Simulation summary

When CrTiF8 (P-1) is calculated with r2SCAN+U+rVV10, the formation energy is -3.08 eV/atom.

We ran r2SCAN+rVV10 on Ni3In2Bi5 (C2/m) and found that its net magnetic moment is 0.00 μB/atom.

When Ba3Sn3Bi4 (P21/m) is calculated with r2SCAN, the density is 7.07 g/cm³, the energy above competing phases is 60 meV/atom, the cohesive energy is 3.14 eV/atom and the states at Fermi level is 0.36 per eV per atom.

We ran r2SCAN on LaMnN2 (C2) (remark: the crystal is unstable) and found that its energy to give off N2 is 2.60 eV per molecule.

We ran r2SCAN+rVV10 on NaGaSn7 (R3m) and found that its shear modulus is 27 GPa and its Young's modulus is 68 GPa.

When Sc2Ir5GaB2 (P4/mbm) is calculated with r2SCAN, the bulk modulus is 250 GPa.

When HfNbS (P4/nmm) is calculated with r2SCAN, the density is 9.22 g/cm³, the energy above competing phases is 50 meV/atom, the cohesive energy is 6.33 eV/atom and the states at Fermi level is 0.45 per eV per atom.

We ran r2SCAN on Sr3HfO5 (P-4n2) and found that its volume is 15.9 Å³/atom.